Simulation summary

We ran HSE06+D3 on Ge1 P1 S1 (Pnna) and found that its direction-averaged LTC in the isotopically pure limit at 300 K (phonon BTE at the HSE06 level) is 7.24 W/(m K).